{"compound": "(110) face of InP with no preadsorbed species", "system": "etch step *In + *PH2 + HF(g) → *In-F + PH3(g) (HF turning PH2 into PH3; once the site has reacted with 2 HF), cell area 1.47 nm²", "method": "RPBE//r²SCAN+rVV10", "remark": "not checked against measurements; other bonds change too", "reaction energy ΔE at the most favourable site found (isolated reactants to isolated products) [eV]": 0.04}
{"compound": "the reaction Rh(C2H4)2* → Rh(C2H4)* + C2H4* on Rh(100)", "method": "RPBE//rev-vdW-DF2", "remark": "this method puts whole depositions too far uphill", "ΔE of reaction with adsorbates at infinite separation [eV]": -0.17}
{"compound": "otherwise clean Si0.5Ge0.5(001)-2×1 with its in-plane lattice constant fixed to that of Si (strain −2.0%)", "system": "reaction SnH2* → SnH* + H* (decomposition of an adsorbed fragment; the group's H moves to a surface Ge atom that is bonded to its site) bridging neighbouring atoms of two dimers in one row (Si and Si), 2.36 nm² supercell", "method": "rev-vdW-DF2//r²SCAN+rVV10", "remark": "not checked against measurements; one random arrangement of the alloy", "ΔE_r (product at best site found) [eV]": -0.51}
{"compound": "the reaction Zn(C2H5)* → Zn* + C2H5* on Pt(111)", "method": "r²SCAN+rVV10//rev-vdW-DF2", "remark": "this method puts whole depositions too far uphill", "ΔE of reaction with adsorbates at infinite separation [eV]": -0.40}
{"compound": "formation of CH3O* and H* from CH3OH* on the Ir(111) slab with Cp preadsorbed at a surface density of 1.9 nm⁻²", "system": "supercell area of 1.61 nm²", "method": "rev-vdW-DF2", "remark": "not checked against measurements; the layer has a lower arrangement that the search missed", "ΔE of reaction with adsorbates at infinite separation [eV]": -0.06}
{"compound": "elementary step CH3NCH2* → CH3N* + CH2* on CoSi2(110) with mixed Co/Si termination", "method": "optB88-vdW//rev-vdW-DF2", "remark": "not checked against measurements", "ΔE of reaction with adsorbates at infinite separation [eV]": -0.73}
{"compound": "SiH3Cl* dissociation to SiH3* + Cl* on the Ni/Si termination of NiSi(111), EtCp-precovered at 1.9 nm⁻²", "system": "supercell area of 1.54 nm²", "method": "RPBE//rev-vdW-DF2", "remark": "not checked against measurements; an adsorbed state may be short-lived", "ΔE of reaction with adsorbates at infinite separation [eV]": -1.47}
{"compound": "non-crystalline LaAlO3", "system": "reaction La-O + H2 → La-H + H-O of one molecule with one La-O bond, for one 2.79 Å bond chosen for a low-energy transition state, attacked La bonded to 6 O, leaving O bonded to 4 La at 87°, 127° and 130° to that bond", "method": "r²SCAN+rVV10", "remark": "this method missed its lab check on reaction energies; a learned potential made the glass; other bonds change too; the search is unsure in glasses with a metal; the attacked bond doesn't fully break", "reaction energy ΔE referenced to the isolated molecule and the bare glass, negative if favorable [eV]": -0.02}
{"compound": "reaction AlH2(N(CH3)2)* → AlH(N(CH3)2)* + H* on Al/Cu-terminated θ-CuAl2(101)", "method": "r²SCAN+rVV10//rev-vdW-DF2", "remark": "this method puts whole depositions too far uphill", "ΔE of reaction with adsorbates at infinite separation [eV]": -0.07}
{"compound": "N2H4* → 2 NH2* on O-precovered Ru(10-15) (8.9 O/nm²)", "system": "supercell area of 1.35 nm²", "method": "optB88-vdW//rev-vdW-DF2", "remark": "not checked against measurements; the layer rearranges into a higher form than its reference, and a lower one may exist; the search may have missed a lower arrangement of the layer", "ΔE of reaction with adsorbates at infinite separation [eV]": -1.42}
{"compound": "the reaction AlH(CH3)2Cl* → AlH(CH3)Cl* + CH3* on Al-terminated NiAl(100)", "method": "optB88-vdW//rev-vdW-DF2", "remark": "this method puts whole depositions too far uphill; a bond is so stretched that an adsorbate may be little more than its pieces", "ΔE of reaction with adsorbates at infinite separation [eV]": -0.58}
{"compound": "α-cristobalite SiO2(101) with 4.9 single silanols per nm²", "system": "reaction O-La(C5H5)2* + O3 → O-La(C5H5)(C5H5O3)* (oxidant's insertion; following O-H* + LaCp3 → O-La(C5H5)2* + CpH; the grafted La is bonded to two O and two OH of the surface), 1.63 nm² cell", "method": "r²SCAN+rVV10", "remark": "not checked against measurements", "reaction energy at the most stable site found, from separated reactants to product [eV]": -1.07}
{"compound": "Si(110) with H termination away from the reaction site", "system": "reaction BH3(g) → BH2* + H* (dissociative adsorption) at two top atoms that face each other across a trough (bare Si and bare Si), 1.25 nm² supercell", "method": "r²SCAN+rVV10", "remark": "not checked against measurements", "reaction energy relative to the separated reactants [eV]": -2.18}
{"compound": "CH4* dissociating to CH3* + H* on Al/Cu-terminated η2-CuAl(001) (b < c < a)", "method": "RPBE//rev-vdW-DF2", "remark": "not checked against measurements", "ΔE of reaction with adsorbates at infinite separation [eV]": 0.10}
{"compound": "elementary step Al(CH3)2(ads) + ZrBr4(ads) → Al(CH3)2Br(ads) + ZrBr3(ads) on Al-terminated D0_23 ZrAl3(110)", "method": "r²SCAN+rVV10//rev-vdW-DF2", "remark": "this method puts whole depositions too far uphill", "ΔE of reaction with adsorbates at infinite separation [eV]": 0.42}
{"compound": "AlH(CH3)2* + RuCl2(CO)3* → AlH(CH3)2Cl* + RuCl(CO)3* on RuAl(110) (Al/Ru termination)", "method": "r²SCAN+rVV10//rev-vdW-DF2", "remark": "this method puts whole depositions too far uphill; the slab's lower magnetic state isn't used", "ΔE of reaction with adsorbates at infinite separation [eV]": -0.34}
{"compound": "HCOOH* → HCO* + OH* on CO-precovered Mo(321) (9.0 CO/nm²)", "system": "supercell area of 1.11 nm²", "method": "RPBE//rev-vdW-DF2", "remark": "not checked against measurements; the surface itself rearranges; the layer rearranges into a higher form than its reference, and a lower one may exist; the layer has a lower arrangement that the search missed; the search may have missed a lower arrangement of the layer", "ΔE of reaction with adsorbates at infinite separation [eV]": -0.98}
{"compound": "non-crystalline Al3O3N", "system": "reaction Al-N + NH3 → Al-NH2 + H-N of one molecule with one Al-N bond, on average for 3 bonds taken as representative", "method": "r²SCAN+rVV10", "remark": "this method missed its lab check on reaction energies; a learned potential made the glass; the search is unsure in glasses with a metal; at some sites the attacked bond doesn't fully break; at some sites it includes a lasting rearrangement of the glass", "reaction energy ΔE referenced to the isolated molecule and the bare glass, negative if favorable [eV]": 1.80}
{"compound": "otherwise unpassivated Ge(001)-(2×1)", "system": "reaction GeH3* → GeH2* + H* (decomposition of an adsorbed fragment; the group's H moves to a surface Ge atom that is three or more bonds from its site) at the two atoms of one dimer (Ge-GeH3 and Ge-H), 2.56 nm² supercell", "method": "r²SCAN+rVV10", "remark": "not checked against measurements", "reaction energy ΔE [eV]": 0.51, "ΔE_r (product at best site found) [eV]": -0.41}
{"compound": "bare Cu2O(111)", "system": "reaction TiCl4 → TiCl3* + Cl* (dissociative adsorption), cell area 1.24 nm²", "method": "HSE06-D3(BJ)//r²SCAN+rVV10", "remark": "not checked against measurements", "reaction energy from the separated reactants to the product, at the best site found [eV]": -3.40}
{"compound": "cleavage of SiH4* into SiH3* + H* on a δ-Ni2Si(100) slab (cell axes b < a < c) terminated by Ni and pre-covered by 13.4 Si per nm²", "system": "supercell area of 1.05 nm²", "method": "r²SCAN+rVV10//rev-vdW-DF2", "remark": "not checked against measurements; the surface itself rearranges", "ΔE of reaction with adsorbates at infinite separation [eV]": -1.83}
{"compound": "reaction cyclo[C(CH2CH3)CH2CH2CHCH]* → EtCpH* + H* on Al-terminated Ni2Al3(10-11)", "system": "EtCpH: 1-ethylcyclopentadiene", "method": "RPBE//rev-vdW-DF2", "remark": "not checked against measurements", "ΔE of reaction with adsorbates at infinite separation [eV]": 0.03}
{"compound": "the reaction H2* → 2 H* on Al/Rh-terminated RhAl(110) precovered with 3.0 N(CH3)2 per nm²", "system": "1.01 nm² cell", "method": "optB88-vdW//rev-vdW-DF2", "remark": "not checked against measurements; it may split as it lands", "ΔE of reaction with adsorbates at infinite separation [eV]": -0.70}
{"compound": "reaction Mo((CH3)3CN)2(NH)* → Mo((CH3)3CNH)((CH3)3CN)N* on Mo/N-terminated β-Mo2N(001)", "method": "r²SCAN+rVV10//rev-vdW-DF2", "remark": "this method puts whole depositions too far uphill", "ΔE of reaction with adsorbates at infinite separation [eV]": 0.21}